Computed values

[r²SCAN+rVV10] TiSe2 in P63/mmc: average DOS within approximately ±0.2 eV of the Fermi level = 0.267 states/eV per atom, ΔE vs. 1T structure = 138.9 meV atom⁻¹
[GLLB-SC] R-Nb2O5, +2.4% uniaxial deformation along [001] (remark: doubtful): hole effective mass (harmonic mean over directions) = 2.515 m₀
[mTASK] Cd5Mg2Te7 in R3m, -2.4% uniaxial deformation along [0001]: conduction-band effective mass = 0.17 m₀
[MACE-MPA-0 (machine-learned potential)] La4TiAsTe2 in P2/m: E_f = -0.89 eV per atom
[r²SCAN+D3(BJ)] CAsF5N2OTe2 in P21/c: E_f = -1.07 eV per atom
[PBEsol] ordered BaGeAs0.5P1.5 in C2, -0.8% uniaxial deformation along [001]: average volume per atom = 25.8 Å^3/atom
[r2SCAN] MgSnBi2 in P4/mmm: cell parameter a = 4.071 angstrom, lattice parameter c = 6.813 angstrom, mass density = 8.250 g/cm^3, average distance from each atom to its closest neighbor = 3.261 angstrom
[WC] SiC in P3m1 (remark: doubtful: it includes the strain energy of another functional's geometry): E_f = 0.49 eV per atom; vs lab value: SiC (β, cubic, F-43m): formation enthalpy = -65.3 kJ/mol (298 K)
[SCAN+rVV10] ordered Zr0.5Ti2.5GaO in Amm2: average DOS within approximately ±0.2 eV of the Fermi level = 0.611 states/eV per atom
[rSCAN] VNb2WSi4 in Pmmm, at 12 GPa: average DOS within approximately ±0.2 eV of the Fermi level = 0.535 states/eV per atom
[optB88-vdW] Fe8Al in I4/mmm: average DOS within approximately ±0.2 eV of the Fermi level = 0.935 states/eV per atom, near-E_F spin polarization = 34.24 %, maximum local spin moment = 2.057 μB
[r2SCAN] Ni2GeO4 in Fd-3m, at 5 GPa: theoretical bandgap = 2.16 eV
[B3LYP] Zn2SiO4 in I4/mmm: theoretical bandgap = 3.57 eV; vs lab value: Zn2SiO4 (willemite, R-3): band gap = 5.4 eV
[LAK] Ta2Co3NiSi6 in R3m: theoretical bandgap = 0.00 eV
[HSEsol] Ti2Ag3 in I4/mmm, at 5 GPa: average DOS within approximately ±0.2 eV of the Fermi level = 0.421 states/eV per atom, near-E_F spin polarization = -3.90 %, maximum local spin moment = 0.908 μB
[HSE06] CaLaAlSn in Amm2: lowest optical phonon frequency at Γ (imaginary shown as negative) = 106.4 1/cm